Computed values

| compound | symmetry | functional | result |
|---|---|---|---|
| triclinic sodium orthogermanate | P$\bar{1}$, No. 2 | r2SCAN meta-GGA | electron–LO-phonon coupling constant α$_{e}$ 2.51; polaron binding energy for electrons 137 meV; conduction-band polaron mass 0.70 mₑ; ⟨ħω_LO⟩ 53 meV |
| MgSc2Te4 | Fd-3m | r²SCAN+rVV10 and r²SCAN | electron–LO-phonon coupling constant α$_{e}$ 0.743; polaron binding energy for electrons 23 meV; conduction-band polaron mass 0.46 mₑ; hole Fröhlich coupling constant 0.827; hole polaron stabilization energy 25 meV; hole-polaron mass m$_{pol}$ 0.66 mₑ |
| YBiO4 | C2/c | r2SCAN meta-GGA | electron–LO-phonon coupling constant α$_{e}$ 1.33; polaron binding energy for electrons 74 meV; conduction-band polaron mass 0.47 mₑ; hole Fröhlich coupling constant 4.01; hole polaron stabilization energy 233 meV; hole-polaron mass m$_{pol}$ 8.8 mₑ |
| monoclinic ordered AgAlTe$_{1.5}$S$_{0.5}$ | C2, No. 5 | r²SCAN+rVV10 and r²SCAN | electron–LO-phonon coupling constant α$_{e}$ 0.304; polaron binding energy for electrons 9.6 meV; conduction-band polaron mass 0.19 mₑ; hole Fröhlich coupling constant 0.501; hole polaron stabilization energy 16 meV; hole-polaron mass m$_{pol}$ 0.43 mₑ |
| C7H5KO5S | P-1 | r²SCAN+rVV10 and r²SCAN | electron–LO-phonon coupling constant α$_{e}$ 5.96; hole Fröhlich coupling constant 7.51; ⟨ħω_LO⟩ 37 meV |
| triclinic Na$_{2}$H$_{4}$Te$_{2}$O$_{7}$ | P$\bar{1}$, No. 2 | r2SCAN meta-GGA | electron–LO-phonon coupling constant α$_{e}$ 5.94; hole Fröhlich coupling constant 7.38; ⟨ħω_LO⟩ 51 meV |
| triclinic Pb$_{2}$B$_{2}$O$_{5}$ | P1, No. 1 | r2SCAN meta-GGA | electron–LO-phonon coupling constant α$_{e}$ 3.53; polaron binding energy for electrons 168 meV; conduction-band polaron mass 2.7 mₑ; hole Fröhlich coupling constant 5.92; ⟨ħω_LO⟩ 46 meV |
| cubic ordered Cu$_{3}$Ta$_{0.5}$Nb$_{0.5}$Se$_{4}$ | F$\bar{4}$3m, No. 216 | r2SCAN meta-GGA | electron–LO-phonon coupling constant α$_{e}$ 0.127; polaron binding energy for electrons 4.1 meV; conduction-band polaron mass 1.2 mₑ; hole Fröhlich coupling constant 0.100; hole polaron stabilization energy 3.2 meV; hole-polaron mass m$_{pol}$ 0.79 mₑ |
| orthorhombic ordered Mg$_{0.75}$Hg$_{0.25}$O | Pmn2$_{1}$, No. 31 | r2SCAN meta-GGA | electron–LO-phonon coupling constant α$_{e}$ 1.27; polaron binding energy for electrons 80 meV; conduction-band polaron mass 0.42 mₑ; hole Fröhlich coupling constant 3.75; hole polaron stabilization energy 247 meV; ⟨ħω_LO⟩ 62 meV |
| orthorhombic SrAsF$_{5}$ | Pbcm, No. 57 | r2SCAN meta-GGA | electron–LO-phonon coupling constant α$_{e}$ 6.32; hole Fröhlich coupling constant 10.5; ⟨ħω_LO⟩ 46 meV |
| PtO2 | P63mc | r²SCAN+rVV10 and r²SCAN | electron–LO-phonon coupling constant α$_{e}$ 0.372; polaron binding energy for electrons 29 meV; conduction-band polaron mass 1.0 mₑ; hole Fröhlich coupling constant 0.762; hole polaron stabilization energy 61 meV; hole-polaron mass m$_{pol}$ 4.5 mₑ |
| orthorhombic BaSrSiO$_{4}$ | P2$_{1}$2$_{1}$2$_{1}$, No. 19 | r2SCAN meta-GGA | electron–LO-phonon coupling constant α$_{e}$ 2.80; polaron binding energy for electrons 144 meV; conduction-band polaron mass 0.88 mₑ; hole Fröhlich coupling constant 9.01; ⟨ħω_LO⟩ 49 meV |
| cubic yttrium nickel oxide Y$_{2}$Ni$_{2}$O$_{7}$ | Fd$\bar{3}$m, No. 227 | r²SCAN+U | electron–LO-phonon coupling constant α$_{e}$ 0.737; polaron binding energy for electrons 36 meV; conduction-band polaron mass 1.1 mₑ; hole Fröhlich coupling constant 0.944; hole polaron stabilization energy 47 meV; hole-polaron mass m$_{pol}$ 1.9 mₑ |
| monoclinic BaAs$_{2}$O$_{6}$ | C2/c, No. 15 | r2SCAN meta-GGA | electron–LO-phonon coupling constant α$_{e}$ 2.79; polaron binding energy for electrons 135 meV; conduction-band polaron mass 0.91 mₑ; hole Fröhlich coupling constant 7.51; ⟨ħω_LO⟩ 47 meV |
| monoclinic Na$_{3}$BN$_{2}$ | P2$_{1}$/c, No. 14 | r2SCAN meta-GGA | electron–LO-phonon coupling constant α$_{e}$ 2.20; polaron binding energy for electrons 109 meV; conduction-band polaron mass 0.70 mₑ; hole Fröhlich coupling constant 6.07; ⟨ħω_LO⟩ 48 meV |
| SrCaSi | Pnma | r2SCAN meta-GGA | electron–LO-phonon coupling constant α$_{e}$ 0.521; polaron binding energy for electrons 15 meV; conduction-band polaron mass 0.30 mₑ; hole Fröhlich coupling constant 0.890; hole polaron stabilization energy 26 meV; ⟨ħω_LO⟩ 29 meV |